W2MoS5Se, nanosheet, -1% uniaxial strain along a shortest lattice vector; PBE (remark: doubtful); valence band maximum below the vacuum level: 5.77 eV
Hg4Cr2As3I3 [Pm], +1.5% biaxial strain in the (100) plane; PBEsol; maximum first-shell bond length around mercury: 3.320 angstrom; (100) out-of-plane strain: -1.752 %
Na3CoB3O7 [No. 2]; r²SCAN; net magnetic moment μ: 0.21 μ_B/atom
GeBiSbS4 [No. 160], +1% biaxial strain in the (0001) plane; rev-vdW-DF2; V/N: 24.0 Å³/atom
GaFeO3 [No. 155], +2.4% biaxial strain in the (11-20) plane; PBEsol (remark: not the ground state); maximum spin magnetic moment on a single atom: 3.984 μ_B; vs experiment: unstrained GaFeO3 (Pc2_1n, Pna21): ordered moment = 3.9 μB (for Fe, Fe1 site)
BaSrF4 [No. 123]; PET-MAD-S 1.6 (machine-learned potential); formation energy: -4.23 eV per atom
CdSnGe2O7 [No. 5], -2.4% biaxial strain in the (001) plane, other dimensions held; r2SCAN+rVV10; electron effective mass: 0.29 m_0
Pb2AlNbO6 [No. 123]; PBE; minimum optical phonon frequency ω_min at the Γ point (imaginary modes negative): -119.3 cm-1